| Crystal | System | Method | Remark | Result |
|---|---|---|---|---|
| H3PO4-induced splitting of Al(OH)2(H2O)-NHAl(OH)2(H2O) (AlN model cluster) at its Al–N bond under aqueous conditions | 3 further explicit waters, etchant at 1 mol/L, a path on which the metal first binds the new group | PBE0-D3(BJ)/SMD//B3LYP-D4 | this method missed its lab check; the metal has fewer neighbors than in many solids, so may react far more easily than its film; the metal may hold too few waters; ωB97M-V's barriers on metals are below measured ones; forms with a further bridge, which can be much lower, were left out | log10 of the Eyring rate per bond in s⁻¹ (25 °C, 1 mol/L of etchant) 4.0 |
| F⁻-induced Si–Si bond scission in the silicon model cluster Si(SiH3)(OH)2–SiH3 in water | no further explicit waters, etchant at 1 mol/L, associative path | ωB97M-V/C-PCM//B3LYP-D4 | this method missed its lab check; the change with temperature is unreliable; with so few waters the barrier may be far off | log10 of the Eyring rate per bond in s⁻¹ (80 °C, 1 mol/L of etchant) 10.6 |
| attack of NH3(aq) that breaks the Si–N bond of SiF3-NHSiH3 (a cluster representing silicon nitride) | 3 further explicit waters, etchant at 1 mol/L, associative path | ωB97M-V/C-PCM//B3LYP-D4 | this method missed its lab check; the change with temperature is unreliable; ωB97M-V's Si-N barriers are far below those from measured etch rates | log10 of the Eyring rate per bond in s⁻¹ (80 °C, 1 mol/L of etchant) 6.0 |
| aqueous cleavage of the Si-N bond of SiCl(OH)2-NHSiH3 (a cluster model of nitride with leftover Cl) by H2PO4⁻ | 3 further explicit waters, etchant at 1 mol/L, associative path | PBE0-D3(BJ)/SMD//B3LYP-D4 | this method missed its lab check; the change with temperature is unreliable; ωB97M-V's Si-N barriers are far below those from measured etch rates | log10 of the Eyring rate per bond in s⁻¹ (80 °C, 1 mol/L of etchant) 8.1; log10 of the Eyring rate per bond in s⁻¹ (160 °C, 1 mol/L of etchant) 7.0 |
| bond-cleaving attack of F⁻ in water on the Nb–N bond of NbO(OH)2-NHNbO(OH)2 (a model cluster for an oxidized Nb nitride surface) | 3 further explicit waters, etchant at 1 mol/L, a path on which the metal first binds the new group | r²SCAN-D4/SMD//B3LYP-D4 | this method missed its lab check; the change with temperature is unreliable; the metal has fewer neighbors than in many solids, so may react far more easily than its film; the metal may hold too few waters; ωB97M-V's barriers on metals are below measured ones; forms with a further bridge, which can be much lower, were left out | log10 of the Eyring rate per bond in s⁻¹ (80 °C, 1 mol/L of etchant) 9.0 |
| aqueous Si-N scission with F⁻ as the etching species (SiF3-NHSi(CH3)3 cluster for SiCN) | 3 further explicit waters, etchant at 1 mol/L, associative path | PBE0-D3(BJ)/SMD//B3LYP-D4 | this method missed its lab check; the change with temperature is unreliable; ωB97M-V's Si-N barriers are far below those from measured etch rates | log10 of the Eyring rate per bond in s⁻¹ (80 °C, 1 mol/L of etchant) 6.1 |
| the aqueous oxidation of the Si-C bond of Si(OH)F2-CH3 (a cluster model of a low-k organosilicate) by H2SO5 | 3 further explicit waters, etchant at 1 mol/L, its parts already together, multistep oxidation | r²SCAN-D4/SMD//B3LYP-D4 | this method missed its lab check; the change with temperature is unreliable; B3LYP-D4 and ωB97M-V disagree, so the saddle may be misplaced | log10 of the Eyring rate per bond in s⁻¹ (80 °C, 1 mol/L of preassociated etchant) -0.5; log10 of the Eyring rate per bond in s⁻¹ (130 °C, 1 mol/L of preassociated etchant) 0.0 |
| aqueous-phase hydrolysis of the In-O linkage by water in the InCl2(H2O)-OIn(OH)2(H2O) cluster representing In2O3 | 3 further explicit waters, in pure water, hydrolysis | LC-ωPBE-D3(BJ)/SMD//B3LYP-D4 | this method missed its lab check; the change with temperature is unreliable; the metal has fewer neighbors than in many solids, so may react far more easily than its film; the metal may hold too few waters; ωB97M-V's barriers on metals are below measured ones; forms with a further bridge, which can be much lower, were left out | log10 of the Eyring rate per bond in s⁻¹ (80 °C, in pure water) 7.2; log10 of the Eyring rate per bond in s⁻¹ (160 °C, in pure water) 8.4 |
| OH⁻-mediated Si–O bond scission in aqueous SiF3-OZr(OH)3 (a molecular model of zirconium silicate) | 3 further explicit waters, etchant at 1 mol/L, associative path | LC-ωPBE-D3(BJ)/SMD//B3LYP-D4 | this method missed its lab check; the change with temperature is unreliable; the metal has fewer neighbors than in many solids, so may react far more easily than its film; the metal may hold too few waters; forms with a further bridge, which can be much lower, were left out | log10 of the Eyring rate per bond in s⁻¹ (80 °C, 1 mol/L of etchant) 6.1 |
| Si-Si bond rupture of Si(OH)2-Si under attack by F⁻ (with NH4⁺) in aqueous solution, on an edge of a ten-atom cage of silicon with H caps, as on a (100) face (cluster model) | 3 further explicit waters, etchant at 1 mol/L, its parts already together, associative path | r²SCAN-D4/SMD//B3LYP-D4 | this method missed its lab check; the change with temperature is unreliable | log10 of the Eyring rate per bond in s⁻¹ (80 °C, 1 mol/L of preassociated etchant) 6.0 |
| attack of HF(aq) that breaks the Si–N bond of Si(NH2)2(OH)-NHSiH3 (a cluster representing silicon nitride) | no further explicit waters, etchant at 1 mol/L, associative path | LC-ωPBE-D3(BJ)/SMD//B3LYP-D4 | this method missed its lab check; the change with temperature is unreliable; probably overstates the barrier, as another protonated group would leave first; ωB97M-V's Si-N barriers are far below those from measured etch rates | log10 of the Eyring rate per bond in s⁻¹ (80 °C, 1 mol/L of etchant) -4.0 |
| Si-Si bond cleavage in Si(SiH3)F2-SiH3 (a cluster model of silicon) by OH⁻ in aqueous solution | no further explicit waters, etchant at 1 mol/L, associative path | PBE0-D3(BJ)/SMD//B3LYP-D4 | this method missed its lab check; the change with temperature is unreliable; with so few waters the barrier may be far off | log10 of the Eyring rate per bond in s⁻¹ (80 °C, 1 mol/L of etchant) 7.7 |
| solution-phase Si-Si bond oxidation of Si(OH)3-SiH(SiH3)2 (Si cluster model, oxidizer: H2O2, solvent: water) | 3 further explicit waters, etchant at 1 mol/L, multistep oxidation | ωB97M-V/C-PCM//B3LYP-D4 | this method missed its lab check; the change with temperature is unreliable | log10 of the Eyring rate per bond in s⁻¹ (80 °C, 1 mol/L of etchant) -3.9 |
| Si(CH2CH2CF3)(CH3)2-OSiH3 cluster (model of a silylated oxide or low-k film) undergoing Si-O bond scission by water with H3PO4 assistance in aqueous solution | 3 further explicit waters, etchant at 1 mol/L, direct path with no adduct | ωB97M-V/C-PCM//B3LYP-D4 | this method missed its lab check; the change with temperature is unreliable | log10 of the Eyring rate per bond in s⁻¹ (80 °C, 1 mol/L of etchant) -5.9; log10 of the Eyring rate per bond in s⁻¹ (160 °C, 1 mol/L of etchant) -4.5 |
| the aqueous oxidation of the Si-Ge bond of Si(GeH3)(SiH3)(OH)-GeH3 (a cluster model of SiGe) by HO2⁻ | 3 further explicit waters, etchant at 1 mol/L, multistep oxidation | PBE0-D3(BJ)/SMD//B3LYP-D4 | this method missed its lab check; the change with temperature is unreliable; ωB97M-V's barriers for Ge and SiGe are far above those from measured etch rates | log10 of the Eyring rate per bond in s⁻¹ (80 °C, 1 mol/L of etchant) 6.4 |
| Ge–Si bond oxidation reaction between GeH2(OH)-SiH3 (cluster representation of SiGe) and the aqueous H2O2/HF system | 3 further explicit waters, etchant at 1 mol/L, its parts already together, multistep oxidation | ωB97M-V/C-PCM//B3LYP-D4 | this method missed its lab check; the change with temperature is unreliable; ωB97M-V's barriers for Ge and SiGe are far above those from measured etch rates | log10 of the Eyring rate per bond in s⁻¹ (80 °C, 1 mol/L of preassociated etchant) -1.2 |
| Si(OH)F2-NHSiH3 + HO2⁻ (O-O intact) in aqueous solution, Si-N bond cleavage (silicon nitride cluster model) | 3 further explicit waters, etchant at 1 mol/L, associative path | r²SCAN-D4/SMD//B3LYP-D4 | this method missed its lab check; the change with temperature is unreliable; a deeper minimum may come first, from which it would be higher; ωB97M-V's Si-N barriers are far below those from measured etch rates | log10 of the Eyring rate per bond in s⁻¹ (80 °C, 1 mol/L of etchant) 7.0 |
| two-HF pathway for Si–N cleavage of the silicon nitride model cluster Si(OH)3-NHSi(OH)3 in water | 3 further explicit waters, etchant at 1 mol/L, its parts already together, associative path | r²SCAN-D4/SMD//B3LYP-D4 | this method missed its lab check; the change with temperature is unreliable; ωB97M-V's Si-N barriers are far below those from measured etch rates | log10 of the Eyring rate per bond in s⁻¹ (80 °C, 1 mol/L of preassociated etchant) 7.8 |
| silicon nitride wet-etch step in which aqueous H3O⁺ breaks the Si-N bond of the model cluster SiF3-N(SiH3)2 by acid hydrolysis | 2 further explicit waters, etchant at 1 mol/L, associative path | PBE0-D3(BJ)/SMD//B3LYP-D4 | this method missed its lab check; the change with temperature is unreliable; ωB97M-V's Si-N barriers are far below those from measured etch rates | log10 of the Eyring rate per bond in s⁻¹ (80 °C, 1 mol/L of etchant) 0.6; log10 of the Eyring rate per bond in s⁻¹ (160 °C, 1 mol/L of etchant) 1.0 |
| the aqueous cleavage of the Ga-O bond of GaCl2(H2O)-OGa(OH)2(H2O) (a cluster model of Ga2O3) by HF | 3 further explicit waters, etchant at 1 mol/L, a path on which the metal first binds the new group | r²SCAN-D4/SMD//B3LYP-D4 | this method missed its lab check; the change with temperature is unreliable; the metal has fewer neighbors than in many solids, so may react far more easily than its film; the metal may hold too few waters; ωB97M-V's barriers on metals are below measured ones; forms with a further bridge, which can be much lower, were left out | log10 of the Eyring rate per bond in s⁻¹ (80 °C, 1 mol/L of etchant) 9.1 |
| the aqueous cleavage of the Zn-Te bond of Zn(OH)(H2O)2-TeH (a cluster model of ZnTe) by HF | 3 further explicit waters, etchant at 1 mol/L, a path on which the metal first binds the new group | r²SCAN-D4/SMD//B3LYP-D4 | this method missed its lab check; the change with temperature is unreliable; a structure keeps a stray imaginary mode; the metal has fewer neighbors than in many solids, so may react far more easily than its film; the metal may hold too few waters; ωB97M-V's barriers on metals are below measured ones | log10 of the Eyring rate per bond in s⁻¹ (80 °C, 1 mol/L of etchant) 5.4 |
| aqueous cleavage of the Ge-Ge bond of Ge(OGeH3)(GeH3)2-GeH3 (a cluster model of germanium under its native oxide) by HF | 3 further explicit waters, etchant at 1 mol/L, direct path with no adduct | ωB97M-V/C-PCM//B3LYP-D4 | this method missed its lab check; the change with temperature is unreliable; ωB97M-V's barriers for Ge and SiGe are far above those from measured etch rates | log10 of the Eyring rate per bond in s⁻¹ (80 °C, 1 mol/L of etchant) -12.3 |
| aqueous Hf-O scission with F⁻ as the etching species (Hf(OH)F2-OHf(OH)3 cluster for HfO2) | 3 further explicit waters, etchant at 1 mol/L, a path on which the metal first binds the new group | ωB97M-V/C-PCM//B3LYP-D4 | this method missed its lab check; the change with temperature is unreliable; the metal has fewer neighbors than in many solids, so may react far more easily than its film; the metal may hold too few waters; ωB97M-V's barriers on metals are below measured ones; forms with a further bridge, which can be much lower, were left out | log10 of the Eyring rate per bond in s⁻¹ (80 °C, 1 mol/L of etchant) -0.1 |
| HF-induced Si-Cl cleavage in Si(SiH3)3-Cl (halogen-etched Si cluster model, aqueous) | 3 further explicit waters, etchant at 1 mol/L, associative path | LC-ωPBE-D3(BJ)/SMD//B3LYP-D4 | this method missed its lab check; the change with temperature is unreliable; a lower path may exist | log10 of the Eyring rate per bond in s⁻¹ (80 °C, 1 mol/L of etchant) 7.4 |